Computed values

formula  symmetry  functional  remark  result
triclinic Al31FeO48  P1, No. 1  r2SCAN  the magnetic order is undecided  largest atomic magnetic moment 3.87 μB; net magnetization 0.09 T; energy of the lowest non-ferromagnetic order relative to the ferromagnetic state 0.0 meV per magnetic atom
rhombohedral CrRbGeSe2S2  R3, No. 146  r2SCAN  the magnetic order is undecided  largest atomic magnetic moment 2.78 μB; net magnetization 0.17 T; energy of the lowest non-ferromagnetic order relative to the ferromagnetic state 0.0 meV per magnetic atom
monoclinic BiGd3O6  C2/m, No. 12  r2SCAN  the magnetic order is undecided  largest atomic magnetic moment 6.85 μB; net magnetization 0.18 T; energy of the lowest non-ferromagnetic order relative to the ferromagnetic state -4 meV per magnetic atom
cubic Mo2ZnO4  Fd-3m, No. 227  r2SCAN+U  -  largest atomic magnetic moment 1.74 μB; net magnetization 0.00 T; energy of the lowest non-ferromagnetic order relative to the ferromagnetic state -226 meV per magnetic atom
hexagonal Nb3SrO6  P-6, No. 174  r2SCAN  the magnetic order is undecided  largest atomic magnetic moment 0.08 μB; net magnetization 0.02 T; modulus of the electron spin polarization P(E_F) 24 %
triclinic V4Ni4Mg7O17  P-1, No. 2  HSE06  -  largest atomic magnetic moment 1.70 μB; energy of the lowest non-ferromagnetic order relative to the ferromagnetic state -20.1 meV per magnetic atom
tetragonal FePrB4  I4/mmm, No. 139  r2SCAN  4f moments left out  largest atomic magnetic moment 2.05 μB; net magnetization 0.00 T; modulus of the electron spin polarization P(E_F) 0.00 %; energy of the lowest non-ferromagnetic order relative to the ferromagnetic state -15 meV per magnetic atom
tetragonal NbTi2O3  P4/mmm, No. 123  r2SCAN  the magnetic order is undecided  largest atomic magnetic moment 0.08 μB; net magnetization 0.05 T; modulus of the electron spin polarization P(E_F) 9 %; energy of the lowest non-ferromagnetic order relative to the ferromagnetic state 1 meV per magnetic atom